First-principles data

BaSrPt₂Ga₂Sn₄ in Amm2; DFT-r2SCAN; a-axis length 6.733 Å; lattice constant b 6.704 Å; lattice parameter c 10.95 Å; D_calc 8.261 g/cm^3; average nearest-neighbour interatomic distance 2.754 Å
In₂NP in P3m1, at 0.5 GPa; DFT-r2SCAN; a-axis length 3.838 Å; lattice parameter c 19.02 Å; D_calc 5.639 g/cm^3; average nearest-neighbour interatomic distance 2.284 Å; d_min(N–first shell) 2.153 Å; d_max from N to its first coordination shell 2.288 Å